DFT results

Formula & Symmetry & System & lab value & Functional & Remark & Result \\
\hline
Cu1 Rh1 Sc1 Zr1 & F-43m & at 6 GPa & - & r2SCAN+D3(BJ)-ATM & - & volume 16.4 Å³/atom \\
Cs3 F1 O4 Se1 & P-43m & cell parameters taken from Cs$_{3}$TeO$_{4}$F & - & HLE16 & - & calculated smallest direct gap 5.146 eV \\
Au1 C2 Li1 & P-6m2 & - & - & DFT-PBEsol & - & volume 15.8 Å³/atom \\
Ir1 Ta2 & I4/mmm & - & - & hybrid DFT (HSE06) & - & formation energy -0.41 eV/atom \\
CdI2-type VI$_{2}$ & P-3m1 & [1-100] axis strained uniaxially by -3% & - & MACE-MPA-0+D3(BJ) (machine-learned potential) & without LO-TO splitting & highest zone-center phonon 218 cm-1 \\
rutile-type RuO$_{2}$ & - & [100] axis strained uniaxially by +1.5% & unstrained RuO2 (rutile, P42/mnm): resistivity = 35.2 μΩ cm (300 K) & DFT (r2SCAN) & - & resistivity at 300 K 32.6 μΩ cm \\
Ge1 Ru2 Si1 Y1 & I4mm & - & - & MS2 & - & density of states within about 0.2 eV of the Fermi level 0.519 states/eV per atom \\
Ge2 S1 Se3 Sn2 & R3m & [11-20] axis strained uniaxially by -1.5% & - & DFT (r2SCAN) & without LO-TO splitting & highest zone-center phonon 245 cm-1 \\
SrZnInAl2 & Imm2 & - & - & DFT (r2SCAN) & - & resistivity at 300 K 12.0 μΩ cm \\
Ag1 Hg2 In1 Te4 & I-42m & - & - & LAK & doubtful: the gap is so narrow that the bands may be crossed or inverted & calculated smallest direct gap 0.121 eV \\
C3 W1 Zr5 & P3m1 & - & - & hybrid DFT (HSE06) & - & volume 16.2 Å³/atom \\
Mo4Al3 & I4/mmm & - & - & DFT-PBEsol & - & lowest optical phonon at the zone centre (negative if imaginary) 109.9 cm⁻¹; resistivity from phonons at 300 K (in the basal plane) 45.69 μΩ cm; resistivity from phonons at 300 K (along c) 123.9 μΩ cm; electron-phonon coupling constant λ 0.776; electrons' mean free path at 300 K 3.751 nm \\